Relaxed structures from a DFT study of these cases:
- solid Zr(C9H15N2Si)4 (C9H15N2Si has SMILES Cc1cc[n-]c(=N[Si](C)(C)C)c1); molecular crystal
- gaseous Zr(C9H15N2Si)4 (C9H15N2Si has SMILES Cc1cc[n-]c(=N[Si](C)(C)C)c1)

They can include metastable forms, forms that only their symmetry keeps from distorting, and reference structures, such as a clean host or a free molecule. Many lattices were held, and may come from another functional.

The crystal (Zr(C9H15N2Si)4), relaxed in rev-vdW-DF2 with the lattice free:
{"group": "P-1", "cell": {"a": 11.979, "b": 18.628, "c": 21.162, "alpha": 68.97, "beta": 75.83, "gamma": 89.3}, "sites": [["C", "2i", 0.0032, 0.166, 0.0103], ["C", "2i", 0.0317, 0.657, 0.1101], ["C", "2i", 0.0355, 0.7024, 0.151], ["C", "2i", 0.0442, 0.8198, 0.8065], ["C", "2i", 0.047, 0.9755, 0.3462], ["C", "2i", 0.0547, 0.8057, 0.4237], ["C", "2i", 0.0693, 0.5342, 0.086], ["C", "2i", 0.0697, 0.583, 0.1292], ["C", "2i", 0.0725, 0.6571, 0.9097], ["C", "2i", 0.0743, 0.6877, 0.757], ["C", "2i", 0.0788, 0.6486, 0.3921], ["C", "2i", 0.0907, 0.0726, 0.9185], ["C", "2i", 0.098, 0.0556, 0.7721], ["C", "2i", 0.1023, 0.4214, 0.3915], ["C", "2i", 0.1113, 0.6009, 0.2284], ["C", "2i", 0.1115, 0.5545, 0.1898], ["C", "2i", 0.1304, 0.9394, 0.5245], ["C", "2i", 0.1389, 0.4317, 0.6557], ["C", "2i", 0.1488, 0.6005, 0.429], ["C", "2i", 0.1581, 0.1876, 0.712], ["C", "2i", 0.1791, 0.9264, 0.2033], ["C", "2i", 0.1883, 0.1361, 0.3808], ["C", "2i", 0.1916, 0.6413, 0.5838], ["C", "2i", 0.1995, 0.9443, 0.0846], ["C", "2i", 0.2039, 0.0335, 0.7443], ["C", "2i", 0.2095, 0.9005, 0.5694], ["C", "2i", 0.2206, 0.4019, 0.3615], ["C", "2i", 0.2215, 0.2242, 0.8874], ["C", "2i", 0.2278, 0.0039, 0.1816], ["C", "2i", 0.2344, 0.7037, 0.2913], ["C", "2i", 0.235, 0.4678, 0.8368], ["C", "2i", 0.2439, 0.3809, 0.9589], ["C", "2i", 0.2448, 0.9343, 0.6118], ["C", "2i", 0.2451, 0.3253, 0.3762], ["C", "2i", 0.2479, 0.8295, 0.57], ["C", "2i", 0.2496, 0.0188, 0.0611], ["C", "2i", 0.2617, 0.0503, 0.1112], ["C", "2i", 0.2637, 0.5384, 0.7818], ["C", "2i", 0.2653, 0.3532, 0.5578], ["C", "2i", 0.2686, 0.607, 0.397], ["C", "2i", 0.2687, 0.1684, 0.6829], ["C", "2i", 0.27, 0.1559, 0.5027], ["C", "2i", 0.2768, 0.4553, 0.8965], ["C", "2i", 0.2849, 0.9053, 0.3511], ["C", "2i", 0.2921, 0.0915, 0.6989], ["C", "2i", 0.2954, 0.8388, 0.8509], ["C", "2i", 0.3029, 0.2979, 0.1935], ["C", "2i", 0.3079, 0.1331, 0.0872], ["C", "2i", 0.3083, 0.4608, 0.3171], ["C", "2i", 0.3113, 0.6591, 0.3289], ["C", "2i", 0.3171, 0.8954, 0.6525], ["C", "2i", 0.3195, 0.7915, 0.6142], ["C", "2i", 0.322, 0.7685, 0.0763], ["C", "2i", 0.3325, 0.796, 0.8066], ["C", "2i", 0.3339, 0.9409, 0.8975], ["C", "2i", 0.3366, 0.3424, 0.6917], ["C", "2i", 0.3468, 0.5554, 0.4354], ["C", "2i", 0.3499, 0.5126, 0.8963], ["C", "2i", 0.3573, 0.3074, 0.3479], ["C", "2i", 0.371, 0.8934, 0.8528], ["C", "2i", 0.383, 0.4583, 0.0953], ["C", "2i", 0.3836, 0.582, 0.8364], ["C", "2i", 0.4053, 0.0659, 0.4208], ["C", "2i", 0.4087, 0.0715, 0.6669], ["C", "2i", 0.4164, 0.44, 0.2913], ["C", "2i", 0.4214, 0.7298, 0.4805], ["C", "2i", 0.4256, 0.5782, 0.5976], ["C", "2i", 0.4652, 0.8558, 0.1349], ["C", "2i", 0.4686, 0.6804, 0.169], ["C", "2i", 0.4807, 0.1402, 0.2291], ["C", "2i", 0.486, 0.9047, 0.811], ["C", "2i", 0.4967, 0.3213, 0.0589], ["H", "2i", 0, 0.453, 0.9412], ["H", "2i", 0.0015, 0.6808, 0.0626], ["H", "2i", 0.0126, 0.0436, 0.917], ["H", "2i", 0.0133, 0.3516, 0.5843], ["H", "2i", 0.0211, 0.3165, 0.2307], ["H", "2i", 0.022, 0.3565, 0.0728], ["H", "2i", 0.0246, 0.2149, 0.5845], ["H", "2i", 0.0269, 0.2167, 0.0211], ["H", "2i", 0.0271, 0.0126, 0.8078], ["H", "2i", 0.0287, 0.8238, 0.4692], ["H", "2i", 0.0302, 0.1148, 0.0479], ["H", "2i", 0.0429, 0.0389, 0.6523], ["H", "2i", 0.0457, 0.9881, 0.3934], ["H", "2i", 0.0493, 0.1944, 0.1838], ["H", "2i", 0.052, 0.3711, 0.4351], ["H", "2i", 0.0532, 0.4406, 0.3513], ["H", "2i", 0.0542, 0.8488, 0.8421], ["H", "2i", 0.0548, 0.8998, 0.5349], ["H", "2i", 0.0586, 0.4724, 0.119], ["H", "2i", 0.0596, 0.4394, 0.6374], ["H", "2i", 0.0746, 0.8616, 0.7522], ["H", "2i", 0.0784, 0.0292, 0.3006], ["H", "2i", 0.0918, 0.8401, 0.9785], ["H", "2i", 0.0988, 0.6794, 0.9461], ["H", "2i", 0.0996, 0.9912, 0.5342], ["H", "2i", 0.1024, 0.6297, 0.763], ["H", "2i", 0.1068, 0.7256, 0.7015], ["H", "2i", 0.1076, 0.4691, 0.4102], ["H", "2i", 0.1086, 0.757, 0.4372], ["H", "2i", 0.1122, 0.56, 0.4825], ["H", "2i", 0.1136, 0.6028, 0.9139], ["H", "2i", 0.1137, 0.0379, 0.9672], ["H", "2i", 0.118, 0.4337, 0.7087], ["H", "2i", 0.1281, 0.0881, 0.4209], ["H", "2i", 0.1399, 0.1878, 0.367], ["H", "2i", 0.1407, 0.6918, 0.5712], ["H", "2i", 0.1416, 0.5814, 0.2761], ["H", "2i", 0.1427, 0.4971, 0.2063], ["H", "2i", 0.1498, 0.6031, 0.638], ["H", "2i", 0.152, 0.5449, 0.0456], ["H", "2i", 0.1542, 0.3591, 0.9678], ["H", "2i", 0.1612, 0.0726, 0.874], ["H", "2i", 0.1746, 0.9567, 0.4684], ["H", "2i", 0.1772, 0.2794, 0.4093], ["H", "2i", 0.1775, 0.4242, 0.8346], ["H", "2i", 0.1836, 0.6107, 0.549], ["H", "2i", 0.1854, 0.9185, 0.0479], ["H", "2i", 0.2013, 0.4815, 0.6211], ["H", "2i", 0.2047, 0.382, 0.5267], ["H", "2i", 0.2064, 0.8287, 0.883], ["H", "2i", 0.2084, 0.1064, 0.5389], ["H", "2i", 0.2148, 0.1212, 0.3336], ["H", "2i", 0.2155, 0.9894, 0.6136], ["H", "2i", 0.2182, 0.9724, 0.7586], ["H", "2i", 0.2189, 0.8022, 0.5384], ["H", "2i", 0.2195, 0.2867, 0.8758], ["H", "2i", 0.2287, 0.2086, 0.5038], ["H", "2i", 0.2294, 0.5516, 0.7359], ["H", "2i", 0.2363, 0.027, 0.221], ["H", "2i", 0.2399, 0.9339, 0.9198], ["H", "2i", 0.2422, 0.2911, 0.1638], ["H", "2i", 0.2513, 0.8062, 0.068], ["H", "2i", 0.2533, 0.1717, 0.0569], ["H", "2i", 0.2535, 0.388, 0.0068], ["H", "2i", 0.2587, 0.3262, 0.2294], ["H", "2i", 0.2702, 0.2007, 0.9274], ["H", "2i", 0.2705, 0.2162, 0.8392], ["H", "2i", 0.2776, 0.0529, 0.0051], ["H", "2i", 0.2783, 0.2972, 0.5517], ["H", "2i", 0.2886, 0.9056, 0.4026], ["H", "2i", 0.2899, 0.7101, 0.0834], ["H", "2i", 0.293, 0.5217, 0.3043], ["H", "2i", 0.2995, 0.3358, 0.9504], ["H", "2i", 0.3007, 0.4523, 0.0822], ["H", "2i", 0.305, 0.3408, 0.7457], ["H", "2i", 0.3107, 0.1503, 0.1314], ["H", "2i", 0.3108, 0.5354, 0.4925], ["H", "2i", 0.3201, 0.2401, 0.2258], ["H", "2i", 0.3311, 0.9595, 0.3109], ["H", "2i", 0.3336, 0.8574, 0.3427], ["H", "2i", 0.3355, 0.2136, 0.6467], ["H", "2i", 0.3461, 0.1534, 0.524], ["H", "2i", 0.3466, 0.9188, 0.6868], ["H", "2i", 0.3487, 0.3886, 0.5335], ["H", "2i", 0.3497, 0.013, 0.4559], ["H", "2i", 0.3571, 0.5037, 0.4213], ["H", "2i", 0.3594, 0.0027, 0.8664], ["H", "2i", 0.3647, 0.4836, 0.1364], ["H", "2i", 0.3764, 0.9247, 0.9409], ["H", "2i", 0.382, 0.5048, 0.9422], ["H", "2i", 0.3909, 0.788, 0.4644], ["H", "2i", 0.3909, 0.2939, 0.693], ["H", "2i", 0.392, 0.3967, 0.661], ["H", "2i", 0.3923, 0.1337, 0.2617], ["H", "2i", 0.3931, 0.5388, 0.6524], ["H", "2i", 0.3933, 0.7888, 0.028], ["H", "2i", 0.3961, 0.1433, 0.0523], ["H", "2i", 0.4035, 0.6652, 0.3035], ["H", "2i", 0.4055, 0.0532, 0.6231], ["H", "2i", 0.4077, 0.7034, 0.4437], ["H", "2i", 0.4147, 0.9067, 0.123], ["H", "2i", 0.4152, 0.625, 0.1902], ["H", "2i", 0.4169, 0.5466, 0.5636], ["H", "2i", 0.4259, 0.6425, 0.9788], ["H", "2i", 0.4335, 0.319, 0.0294], ["H", "2i", 0.4337, 0.5843, 0.4218], ["H", "2i", 0.4392, 0.0234, 0.7054], ["H", "2i", 0.442, 0.5004, 0.0486], ["H", "2i", 0.4427, 0.0591, 0.3705], ["H", "2i", 0.4526, 0.0523, 0.1893], ["H", "2i", 0.4593, 0.1341, 0.9103], ["H", "2i", 0.4731, 0.1213, 0.6459], ["H", "2i", 0.4749, 0.3151, 0.8823], ["H", "2i", 0.475, 0.3219, 0.7964], ["H", "2i", 0.4762, 0.0696, 0.4445], ["H", "2i", 0.4769, 0.7375, 0.9186], ["H", "2i", 0.4816, 0.407, 0.4117], ["H", "2i", 0.4848, 0.2636, 0.5252], ["H", "2i", 0.4875, 0.4836, 0.2571], ["H", "2i", 0.4979, 0.852, 0.1804], ["N", "2i", 0.01, 0.7769, 0.1401], ["N", "2i", 0.0729, 0.6711, 0.2104], ["N", "2i", 0.0766, 0.1297, 0.7579], ["N", "2i", 0.1168, 0.2586, 0.7001], ["N", "2i", 0.1195, 0.6986, 0.3263], ["N", "2i", 0.14, 0.8734, 0.2683], ["N", "2i", 0.1643, 0.8998, 0.1528], ["N", "2i", 0.255, 0.7516, 0.2243], ["N", "2i", 0.271, 0.745, 0.7941], ["N", "2i", 0.3335, 0.5943, 0.7817], ["N", "2i", 0.3545, 0.8276, 0.6527], ["N", "2i", 0.3569, 0.7193, 0.6282], ["N", "2i", 0.3981, 0.2372, 0.3534], ["N", "2i", 0.4404, 0.3662, 0.3075], ["N", "2i", 0.4466, 0.8069, 0.7689], ["N", "2i", 0.4601, 0.6407, 0.824], ["Si", "2i", 0.0722, 0.1732, 0.9173], ["Si", "2i", 0.1208, 0.7283, 0.8169], ["Si", "2i", 0.1331, 0.8904, 0.3449], ["Si", "2i", 0.2102, 0.3425, 0.6529], ["Si", "2i", 0.3176, 0.1513, 0.4123], ["Si", "2i", 0.3478, 0.6682, 0.5744], ["Si", "2i", 0.3752, 0.7645, 0.1542], ["Si", "2i", 0.4365, 0.3593, 0.1307], ["Zr", "2i", 0.066, 0.7847, 0.2325], ["Zr", "2i", 0.4255, 0.717, 0.7195]]}

A free molecule (36 C, 60 H, 8 N, 4 Si and 1 Zr atoms), relaxed in rev-vdW-DF2:
109
pbc="F F F"
H -4.38 -2.186 -2.744
H -4.743 1.763 2.482
H 4.794 0.956 -2.806
H 4.309 -1.638 3.2
H -2.489 -0.554 -2.711
H -3.639 0.253 0.813
H 3.643 -0.078 -0.833
H 2.479 0.009 2.776
H -3.129 -3.524 1.17
H -0.903 3.622 3.148
H 1.021 2.745 -3.907
H 2.993 -3.812 -0.295
H -4.828 -4.733 -1.596
H -5.965 -3.547 -0.936
H -5.015 -4.576 0.17
H -4.001 3.212 4.726
H -4.292 4.383 3.431
H -2.768 4.447 4.354
H 4.094 1.863 -5.331
H 4.434 3.294 -4.346
H 2.909 3.194 -5.266
H 5.835 -3.442 1.769
H 4.844 -4.668 0.932
H 4.659 -4.398 2.685
H -3.476 -2.007 3.295
H -2.921 -3.704 3.324
H -2.599 -2.64 4.706
H -0.037 -4.36 2.459
H 1.263 -3.205 2.836
H 0.257 -3.871 4.148
H -1.332 0.096 4.012
H 0.359 -0.062 3.501
H -0.213 -0.922 4.954
H 0.929 3.043 4.292
H 2.558 3.706 4.018
H 2.298 1.95 4.034
H 0.162 5.042 1.685
H 1.078 4.731 0.194
H 1.901 5.414 1.617
H 3.242 2.791 -0.031
H 3.58 1.536 1.185
H 4.007 3.231 1.514
H 0.014 4.507 -2.824
H -0.906 4.589 -1.306
H -1.71 4.948 -2.852
H -0.836 1.981 -4.891
H -2.439 2.748 -4.788
H -2.243 1.029 -4.39
H -3.527 1.344 -1.528
H -3.893 2.928 -2.248
H -3.138 2.837 -0.64
H 3.386 -2.851 -2.715
H 2.48 -3.765 -3.942
H 2.77 -4.485 -2.347
H -0.133 -4.814 -1.365
H -0.416 -4.726 -3.122
H -1.391 -3.733 -2.009
H 1.317 -0.898 -3.917
H -0.376 -0.87 -3.389
H 0.158 -2.068 -4.598
C -3.72 -2.123 -1.878
C -3.676 1.854 2.273
C 3.731 1.133 -2.629
C 3.648 -1.756 2.34
C -2.677 -1.215 -1.861
C -3.07 1.018 1.35
C 3.1 0.56 -1.538
C 2.639 -0.841 2.107
C -3.89 -2.981 -0.764
C -2.887 2.83 2.92
C 2.975 1.957 -3.49
C 3.782 -2.857 1.461
C -3.026 -2.862 0.31
C -1.529 2.893 2.633
C 1.622 2.136 -3.233
C 2.918 -2.963 0.384
N -1.834 -1.099 -0.824
N -1.769 1.103 1.056
N 1.803 0.758 -1.278
N 1.797 -0.941 1.067
N -1.078 -1.596 1.241
N 0.354 1.812 1.356
N -0.294 1.454 -1.746
N 1.013 -1.881 -0.826
C -4.981 -4.015 -0.774
C -3.512 3.77 3.912
C 3.63 2.614 -4.673
C 4.834 -3.899 1.718
C -2.654 -2.673 3.604
C 0.241 -3.511 3.105
C -0.489 -0.611 3.933
C 1.857 2.909 3.717
C 1.13 4.694 1.295
C 3.251 2.576 1.047
C -0.964 4.296 -2.367
C -1.766 2.02 -4.305
C -3.159 2.374 -1.638
C 2.539 -3.54 -2.863
C -0.382 -4.131 -2.194
C 0.45 -1.536 -3.677
C -1.984 -1.888 0.297
C -0.953 1.986 1.703
C 1.018 1.494 -2.118
C 1.913 -1.976 0.164
Si -0.991 -2.104 2.905
Si 1.596 2.949 1.844
Si -1.495 2.489 -2.492
Si 0.901 -2.763 -2.324
Zr 0 0.025 -0.003

A free molecule (36 C, 60 H, 8 N, 4 Si and 1 Zr atoms), relaxed in rev-vdW-DF2:
109
pbc="F F F"
H 0.648 -3.577 -4.274
H -0.163 -5.264 2.007
H -2.35 5.03 -0.97
H 2.878 3.905 2.818
H -0.8 -1.927 -3.079
H 0.282 -3.727 0.078
H -0.447 3.711 -0.01
H 1.295 1.974 2.875
H 3.719 -2.826 -1.327
H -1.545 -1.843 4.25
H -4.343 1.295 -1.82
H 3.072 3.458 -1.476
H 3.45 -3.893 -4.603
H 2.756 -5.257 -3.713
H 4.175 -4.399 -3.055
H -1.963 -5.305 4.176
H -1.607 -3.966 5.3
H -0.312 -5.074 4.773
H -5.128 4.644 -1.249
H -5.456 3.309 -2.384
H -4.36 4.639 -2.844
H 3.688 5.857 1.053
H 4.351 5.193 -0.465
H 5.01 4.68 1.111
H 3.476 -3.686 1.147
H 4.944 -2.938 0.459
H 4.705 -2.973 2.216
H 5.001 0.109 -0.014
H 4.148 1.177 1.125
H 5.408 0.067 1.722
H 1.95 -1.964 3.202
H 1.781 -0.207 3.028
H 3.268 -0.89 3.737
H -0.532 -0.159 5.314
H -1.292 1.396 5.728
H 0.247 1.359 4.842
H -3.539 -0.745 3.903
H -4.039 0.429 2.666
H -3.948 0.922 4.373
H -2.533 2.827 1.969
H -0.852 3.123 2.473
H -2.174 3.274 3.653
H -5.315 -0.079 -0.249
H -4.611 -1.234 0.904
H -5.665 -1.817 -0.406
H -4.116 -0.273 -3.395
H -4.689 -1.953 -3.259
H -3.004 -1.616 -3.704
H -1.831 -3.373 -1.366
H -3.554 -3.808 -1.289
H -2.696 -3.314 0.189
H 1.035 4.106 -3.009
H 1.255 3.528 -4.676
H 2.657 3.646 -3.596
H 3.509 0.684 -3.499
H 2.571 0.676 -5.015
H 2.287 -0.578 -3.781
H -1.195 2.035 -3.514
H -0.912 0.288 -3.386
H -0.482 1.15 -4.887
C 1.006 -3.078 -3.372
C -0.375 -4.197 2.089
C -2.387 3.94 -0.949
C 2.575 3.412 1.894
C 0.201 -2.169 -2.712
C -0.129 -3.351 1.021
C -1.334 3.215 -0.417
C 1.696 2.345 1.929
C 2.306 -3.323 -2.868
C -0.918 -3.65 3.272
C -3.507 3.238 -1.445
C 3.089 3.826 0.641
C 2.716 -2.664 -1.721
C -1.155 -2.283 3.332
C -3.498 1.85 -1.412
C 2.675 3.166 -0.504
N 0.594 -1.526 -1.602
N -0.385 -2.04 1.074
N -1.343 1.879 -0.361
N 1.294 1.702 0.823
N 2.029 -1.06 0.073
N -0.91 -0.099 2.102
N -2.12 -0.184 -0.851
N 1.194 1.36 -1.403
C 3.226 -4.268 -3.591
C -1.218 -4.539 4.446
C -4.678 3.99 -2.013
C 4.086 4.949 0.573
C 4.184 -2.848 1.251
C 4.578 0.172 1.003
C 2.498 -1.037 2.961
C -0.73 0.858 4.946
C -3.46 0.309 3.597
C -1.812 2.691 2.789
C -4.879 -1.085 -0.155
C -3.836 -1.284 -3.061
C -2.789 -3.12 -0.89
C 1.588 3.386 -3.634
C 2.513 0.488 -3.93
C -0.498 1.224 -3.787
C 1.838 -1.759 -1.055
C -0.85 -1.456 2.217
C -2.374 1.156 -0.886
C 1.741 2.092 -0.422
Si 3.295 -1.179 1.263
Si -1.689 0.896 3.316
Si -3.356 -1.366 -1.233
Si 1.224 1.599 -3.128
Zr -0.025 -0.002 0.01
